Simulation summary

At the GGA-PBEsol level, the Sc adatom on the Sc-terminated (111) surface of CsCl-type ScAl (non-reconstructed surface, lowest-γ termination) (remark: not checked against measurements; this ideal face wouldn't be stable in equilibrium) shows an effective formation energy (against the bulk, stoichiometric crystal at 300 °C) of 0.87 eV.
According to GGA-PBEsol, the Rh adatom on Al/Rh-terminated CsCl-type RhAl(110) (ideal cut) (remark: not checked against measurements; uses lower magnetic states in which it wasn't relaxed) has an effective formation energy (against the bulk, stoichiometric crystal at 300 °C) of 2.19 eV.